When SbSe₂ (space group C2/m) is calculated with r2SCAN+rVV10, the volume per atom is 27.2 Å3/atom. When sillimanite (Al₂SiO₅) (ion: H, by: interstitial, directions: 1) is calculated with a learned potential (on structures that it relaxed and DFT didn't), the E_m (H_i, lowest-barrier path, MLIP) is 0.18 eV. We ran a search for other structures (r2SCAN, from learned potentials' guesses) on Nb₂CBi (space group P3̄m1) and found that its energy of the lowest competing structure found in a search relative to this crystal is 37 meV atom⁻¹. We ran r2SCAN+rVV10 on La₂GaO₂Cl (space group P4/nmm) and found that its density is 5.52 g/cm3, its energy relative to competing phases is 105 meV atom⁻¹, its energy of cohesion is 5.96 eV atom⁻¹ and its D(E_F) is 0.17 per eV per atom. When the (310) surface of La4Mg6IrSn6 (space group Im-3m) is calculated with r2SCAN, the surface energy γ is 0.99 J/m^2. We ran r2SCAN+D4 on LiBiO₂(OH)₂ (space group C2/m) and found that its volume per atom is 10.4 Å3/atom. We ran HSE06 on AgMgGaSe₃ (space group Cm) and found that its computed E_gap is 1.30 eV. When Sr₂₁Gd₂O₂₄(010) surface (space group P2/m) is calculated with r2SCAN, the surface energy γ is 0.67 J/m^2. When Ni26Bi15S16 (space group P1) is calculated with r2SCAN+rVV10, the shear modulus is 21 GPa and the modulus of elasticity in tension is 57 GPa. We ran rev-vdW-DF2 on SrPb₂SbAs (space group R3m) and found that its exfoliation energy per unit area is 28.0 meV Å⁻². We ran r2SCAN+rVV10 on EuAg₇Cd₄InSn₃Te₁₂S₄ (space group P1) (remark: the magnetic order is undecided) and found that its maximum local moment m_max is 6.76 Bohr magnetons, its magnetisation μ_0M is 0.08 T and its energy advantage of parallel spin alignment over the best alternative arrangement is 0.0 meV per magnetic atom. When Sr₂₃InW₇ReN₃₂ (space group Cm) is calculated with r2SCANh, the net magnetic moment μ is 0.00 μB/atom. We ran r2SCAN on Th₃Zr₃CN₅ (space group Cm) and found that its weighted surface energy of the Wulff shape is 1.35 J/m^2, its degree of flatness of the equilibrium particle shape is 1, its elongation of the Wulff shape is 1.03, its particle sphericity from the Wulff construction is 0.81 and its formation energy of a 5-nanometer particle is -1.427 eV atom⁻¹. When BPH (space group R3m) is calculated with r2SCAN, the density is 2.12 g/cm3, the energy relative to competing phases is 26 meV atom⁻¹ and the energy of cohesion is 4.28 eV atom⁻¹. When LiMgCd₃InO₆ (space group C2) is calculated with r2SCAN, the net magnetic moment μ is 0.00 μB/atom. We ran r2SCANh on Sr₃₂Ge₇RuN₃₂ (space group C2) and found that its net magnetic moment μ is 0.00 μB/atom. When Ti₁₉AsS₃₆ (space group P3̄m1) is calculated with r2SCAN, the E_f is -1.47 eV atom⁻¹. We ran r2SCAN+rVV10 on the (112) surface of HgIn2SnSe2S4 (space group I41/amd) and found that its surface energy γ is 0.40 J/m^2. We ran r2SCAN on the (231) surface of Cr5Al8 (space group I4/m) (slab: large) and found that its ΔE_F* (r2SCAN) is -1.40 eV. We ran r2SCAN on La₂YThN₄ (space group R3̄m) and found that its computed E_gap is 0.00 eV. When Pd₃Pb(111) surface (space group Pm3̄m) is calculated with r2SCAN, the non-dissociative H₂S adsorption energy with the r2SCAN functional is -0.72 eV. As measured, Na2TeO3 (P21/c) has a formation enthalpy of -1003 kJ/mol. We ran r2SCAN+rVV10 on sodium tellurite (space group P2₁/c) and found that its E_f is -1.67 eV atom⁻¹. When the point defect Mg_In in LaInN₂ (space group Pna2₁) is calculated with r2SCAN, against HSE06's band edges, the donor level below the CBM is 1.49 eV, the acceptor CTL w.r.t. VBM is 0.81 eV and the depth of the deepest CTL from the closest band edge is 0.81 eV. We ran r2SCAN+rVV10 on aluminum antimonide (space group Pnnm) and found that its net magnetic moment μ is 0.00 μB/atom. When Ti5Re4 (space group P-3m1) is calculated with r2SCAN, the volume per atom is 15.4 Å3/atom. When ZnBeSi₂N₄ (space group Pc) is calculated with r2SCAN, the density is 4.17 g/cm3, the energy relative to competing phases is 31 meV atom⁻¹ and the energy of cohesion is 5.37 eV atom⁻¹. We ran r2SCAN+rVV10 on RbZr6Cl7 (space group P3) and found that its net magnetic moment μ is 0.00 μB/atom. We ran PBEsol on Hf₄Zr₂N₅ (space group C2/m) and found that its bulk modulus is 242 GPa. When Sc₇Ge₂B₁₀Bi (space group P3m1) is calculated with r2SCAN, the shear modulus is 100 GPa and the modulus of elasticity in tension is 236 GPa. When RbLa₃Te₄ (space group P6₃/mmc) is calculated with r2SCAN+rVV10, the computed E_gap is 0.00 eV. When Ta₃AsO₁₀ (space group P1) is calculated with r2SCAN, the E_f is -2.58 eV atom⁻¹. When Zr₂AlN (space group Pmmn) is calculated with r2SCAN, the density is 5.83 g/cm3, the energy relative to competing phases is 50 meV atom⁻¹, the energy of cohesion is 6.15 eV atom⁻¹ and the D(E_F) is 0.36 per eV per atom.